CaYSe2 [P4/mmm]
functional: HISS
C33: 165.0 GPa
C44: 33.03 GPa
isotropic Poisson ratio (VRH): 0.235

rocksalt SSr [Fm3̄m]
functional: r²SCAN+D3(BJ)-ATM
static dielectric constant κ: 10.2
experiment: static permittivity = 9.4

Hf₂Se₁₀Sn₂Zr [P1̄], neutral antisite zirconium on the hafnium sublattice, 30-atom cell, from the pure elements
functional: PET-MAD-S 1.6 (machine-learned potential)
remark: doubtful: it includes the strain energy of another functional's geometry
ΔEf: -0.14 eV

AsBaO₆V [P312]
functional: DFT (PBEsol)
remark: without LO-TO splitting
highest phonon wavenumber at q = 0 (without LO–TO splitting): 714 cm^-1

In5Ga3As8 [Pmm2], P substituting for As (site 1 of 6), 1 in 16
functional: HSE06 hybrid DFT
remark: doubtful: it includes the strain energy of another functional's geometry
substitutional energy: 0.03 eV

FeNi₅Pd₂ [I4/mmm], (100) face, 3.6 Å film
functional: DFT (PBEsol)
DOS within ~0.2 eV of EF: 1.405 states/eV per atom
DOS spin polarization near EF: -72.75 %
largest atomic spin magnetic moment: 2.998 μ_B

delafossite CuO₂Y [R3̄m], lead atom occupying an yttrium lattice site, 1 in 7
functional: HSE06 hybrid DFT
calculated max. energy gap near EF: 3.297 eV
calculated energy of the lowest unoccupied state relative to the highest occupied state: 0.736 eV
net spin magnetic moment per cell: 1 μ_B
largest atomic spin magnetic moment: 0.189 μ_B
experiment: undoped CuO2Y (phase not stated): optical gap = 3.5 eV

AsBaPt₃ [Cmcm], (110) face, 10.9 Å film
functional: r2SCAN meta-GGA
DOS within ~0.2 eV of EF: 0.383 states/eV per atom

zincblende BePo [F4̄3m]
functional: SCAN+rVV10
calculated max. energy gap near EF: 1.722 eV
calculated energy of the lowest unoccupied state relative to the highest occupied state: 1.722 eV

Cu₂Pd₅Ti [I4/mmm], (100) face, 9.8 Å film
functional: DFT (PBEsol)
vacuum work function: 4.78 eV

Ba₂MgO₆Se [Fm3̄m], (110) face, 11.2 Å film
functional: DFT-LDA
electron affinity χ: 4.68 eV

ordered Ge₀.₂₅Si₀.₇₅ [P31m], neutral interstitial lithium atom, 72-atom cell
functional: HSE06 hybrid DFT
calculated max. energy gap near EF: 1.008 eV
calculated energy of the lowest unoccupied state relative to the highest occupied state: 0.000 eV